Computed values

Task: estimate the r²SCAN result for LaRhSn2 in Cmcm.
Answer: average net Bader charge per La atom 1.50 e, average net Bader charge per Rh atom -1.13 e and average net Bader charge per Sn atom -0.19 e

Q: What does r²SCAN give for V$_{2}$Pd$_{2}$C in R-3m?
A: The real part of the dielectric function at 633 nm is 1.7 and the imaginary part of the dielectric function at 633 nm is 33.

Q: What does r²SCAN give for La$_{6}$AuIn$_{3}$ in Pnnm?
A: The La–Au nearest-neighbor distance is 2.84 angstrom and the La–In nearest-neighbor distance is 3.09 angstrom.

Task: estimate the r²SCAN result for MgAg$_{3}$Sn$_{2}$ in Cmcm.
Answer: density of states at the Fermi level 0.32 per eV per atom

Q: What does r2SCAN+rVV10 give for TiTeSe$_{4}$ in C2/m?
A: The incompressibility is 32 GPa.

Q: What does r2SCAN+rVV10 give for C$_{4}$H$_{8}$Br$_{2}$O$_{2}$Zn in P2$_{1}$/c?
A: The E above hull is 164 meV per atom, the crystal binding energy relative to isolated atoms is 3.99 eV atom⁻¹ and the density ρ is 2.59 g/cm3.

Task: estimate the r2SCAN+rVV10 shifted to the HSE06 gap result for KCuBr2 in Cmcm.
Answer: E$_{onset}$ (direct absorption, α = 1/μm) 3.22 eV, computed absorption onset energy minus bandgap 0.10 eV, E$_{onset}$ (direct absorption, α = 10/μm) 4.45 eV, direct-transition absorption coefficient α(589 nm) 0.00 per μm and ideal solar cell efficiency η (thickness L = 0.5 μm, direct absorption) 2.6 %

Task: estimate the r²SCAN result for Pd$_{4}$GeP in Pnma.
Answer: cell volume per atom 14.6 Å3/atom

Task: estimate the r²SCAN result for Ca3ScAg4 in P4/mmm.
Answer: E$_{f}$ -0.26 eV atom⁻¹

Task: estimate the r²SCAN result for Ba2CaAlSi2 in Ibam.
Answer: Si-site V$_{zz}$ -3.20 ×10²¹ V/m² and electric field gradient asymmetry η at the silicon nucleus 0.38

Q: What does r2SCAN+rVV10 give for C$_{2}$H$_{12}$CuN$_{8}$O$_{8}$ in C2/c?
A: The saturation magnetization is 0.043 T.

Q: What does r2SCAN+rVV10 give for Fr$_{2}$CuAsCl$_{6}$ in Fm-3m?
A: The copper 3d occupation number per atom is 9.8, the barycentre of the filled part of the Cu 3d band referenced to the valence band edge E$_{v}$ is -1.19 eV, the arsenic 4s occupation number per atom is 2.0, the barycentre of the filled part of the As 4s band referenced to the valence band edge E$_{v}$ is -10.63 eV, the arsenic 4p occupation number per atom is 2.3 and the chlorine 3p occupation number per atom is 5.5.

Task: estimate the r²SCAN result for technetium trioxide (TcO$_{3}$) in Pm-3m.
Answer: cell volume per atom 13.0 Å3/atom

Q: What does r²SCAN give for KNa$_{6}$Au$_{4}$ in P-6m2?
A: The E$_{f}$ is -0.26 eV atom⁻¹.

Task: estimate the r2SCAN+rVV10 result for TlEuPS$_{4}$ in Pnma.
Answer: P-site V$_{zz}$ -0.33 ×10²¹ V/m² and electric field gradient asymmetry η at the phosphorus nucleus 0.15

Q: What does r²SCAN give for Ru$_{2}$RhGa$_{3}$ in P4/mmm?
A: The Ru–Ga nearest-neighbor distance is 2.57 angstrom and the Rh–Ga nearest-neighbor distance is 2.62 angstrom.

Q: What does r2SCAN+U+rVV10 give for NiReF6 in P-1?
A: The spacing between the uppermost valence band and the next one of like spin is 0.01 eV.

Task: estimate the r²SCAN result for YZnGe in P-6m2.
Answer: reflectivity at 450 nm 42 %, reflectivity at 550 nm 48 %, reflectivity at 633 nm 52 % and reflectivity at 650 nm 51 %

Q: What does r²SCAN give for CeOs2Si2 in I4/mmm?
A: The logarithmic derivative of the magnetic moment with respect to volume is 1.07 and the bulk modulus is 152 GPa.

Q: What does HSE06 give for CuPdIrS$_{4}$ in Imma?
A: The computed band gap with SOC is 0.00 eV.

Task: estimate the r2SCAN+rVV10 result for RaUS3 in Pnma.
Answer: computed bandgap 0.44 eV

Task: estimate the r²SCAN result for Ba$_{5}$SrGa$_{4}$ in C2/m.
Answer: average net Bader charge per Ba atom 0.80 e, average net Bader charge per Sr atom 1.25 e and average net Bader charge per Ga atom -1.25 e

Q: What does r2SCAN+U give for Ni2Si(P2O7)2 in C2/c?
A: The G-modulus is 53.1 GPa, the Young modulus is 130 GPa, the ν is 0.22, the density ρ is 3.32 g/cm3, the bulk modulus is 75.9 GPa and the universal anisotropy index A^U is 0.31.

Q: What does r²SCAN give for Sr3Ni2Sn3 in C2/m?
A: The E$_{f}$ is -0.51 eV atom⁻¹.

Q: What does r2SCAN+rVV10 give for SrY$_{6}$OsBr$_{12}$ in R-3?
A: The cell volume per atom is 31.9 Å3/atom.

Q: What does r²SCAN give for Mg$_{2}$Co$_{5}$GaSi$_{2}$ in P4/mbm?
A: The density of states at the Fermi level is 0.32 per eV per atom.

Task: estimate the r²SCAN result for La2MnC2 in C2/m (remark: metallic, and in good metals electrons carry most of the heat).
Answer: B/G ratio 2.12, longitudinal sound velocity v$_{L}$ 4.43 km/s, shear sound velocity 2.38 km/s, v$_{m}$ 2.66 km/s, Debye characteristic temperature 301 K and lower limit of lattice thermal conductivity 0.74 W/mK

Task: estimate the r2SCAN+rVV10 result for TlOsHCl$_{6}$ in Cm.
Answer: thallium 6s occupation number per atom 2.0, barycentre of the filled part of the Tl 6s band referenced to the valence band edge E$_{v}$ -4.02 eV, thallium 6p occupation number per atom 0.7, osmium 5d occupation number per atom 6.1, barycentre of the filled part of the Os 5d band referenced to the valence band edge E$_{v}$ -3.47 eV and hydrogen 1s occupation number per atom 0.5

Task: estimate the HSE06 result for changchengite (BiIrS).
Answer: computed bandgap 1.41 eV

Task: estimate the r2SCAN+U result for Co$_{3}$Cr$_{3}$Sb$_{2}$O$_{16}$ in P1.
Answer: E above hull 167 meV per atom, density ρ 5.37 g/cm3 and E$_{form}$ (SOC) -1.497 eV atom⁻¹

Q: What does r2SCAN+rVV10 give for BaAgAuTe2 in Cmme (remark: elastically unstable)?
A: The elastic constant C$_{11}$ is 60.7 GPa, the elastic constant C$_{12}$ is 28.1 GPa, the elastic constant C$_{13}$ is 28.1 GPa, the elastic constant C$_{22}$ is 87.1 GPa, the elastic constant C$_{23}$ is 43.6 GPa and the elastic constant C$_{33}$ is 52.9 GPa.

Task: estimate the r²SCAN result for Ni2CuAl2 in C2/c.
Answer: spectral position of the reflectivity minimum 440 nm and reflectance at the dip 40 %